Calculated properties

crystal & space group & functional & mean Bader basin volume (Mg) [Å³] & mean Bader basin volume (V) [Å³] & mean Bader basin volume (O) [Å³] \\
\hline
Mg3VO4 & Cmmm & r2SCAN+U & 4.5 & 9.4 & 13.3 \\